{"compound": "Sc3Al2GaN6", "space_group": "Pmm2", "method": "MACE-MPA-0 (machine-learned potential)", "remark": "without LO-TO splitting", "highest zone-center phonon [cm⁻¹]": 673}
{"compound": "CoRh2Ni3Al6", "space_group": "Pmm2, no. 25", "method": "SevenNet-0 (machine-learned potential)", "remark": "without LO-TO splitting", "highest zone-center phonon [cm⁻¹]": 359}